1. GaAlN2 (P3m1): PBEsol+D3(BJ) computed band-gap energy 2.93 eV
2. c-boron nitride, -1% uniaxial strain parallel to [110]: GW (G₀W₀@PBE) computed band-gap energy 5.98 eV; vs observed: unstrained BN (cubic, F-43m): band gap 6.1 eV (single crystal, indirect, absorption onset, reflectance and transmittance)